Calculated properties

Compound; Space group; System; Theory; Remark; Result
NbW3Si8; Pmmm; -; DFT (PBEsol); -; bulk modulus B_0 219 GPa
KRbNa2ZrS3Se; Cm; -; DFT (r2SCAN); doubtful: the cells may differ in a second way, such as a distortion that only some of them made, so their differences needn't come from the stated change; low-frequency dielectric constant 5
InGa2AlO6; R-3; at 5 GPa; DFT (r2SCAN); -; "unit-cell edge length a 5.129 Å; lattice parameter c 13.47 Å; calculated density 6.126 g/cm³; average nearest-neighbor distance ⟨d_NN⟩ 1.912 Å; shortest center-to-vertex distance in the O coordination polyhedron 1.884 Å; distance from O to its farthest first-shell neighbor 2.174 Å"
ordered Ge0.7Si0.3; R3m; (11-20) biaxial strain, ε = +1.6%; DFT (PBEsol); doubtful: the gap is so narrow that the bands may be crossed or inverted; calculated energy gap 0.1 eV
Ti3TaGe2; P2/m; -; DFT (r2SCAN); -; volume per atom 16 A^3/atom
Ga2BN2P; Imm2; -1% uniaxial strain along [001]; DFT (r2SCAN); -; volume per atom 12 A^3/atom
Cs2PtS2; Immm; -; DFT (PBEsol); -; "transverse acoustic velocity v_T in polycrystalline form 1.680 km s⁻¹; Debye temperature from elastic constants 183.9 K"
Mg6SSe2Te3; Pm; -; DFT (r2SCAN); -; calculated minimum direct band gap 2.583 eV